First-principles data

formula & space group & system & method & mean outward shift of the defect site's first shell of neighbours [Å] & largest shift of a host atom [Å] \\
\hline
monoclinic CuSnO$_{2}$ & No. 6 & neutral O vacancy (site 1 of 6), 24-atom cell & PBE & 0.110 & 0.234 \\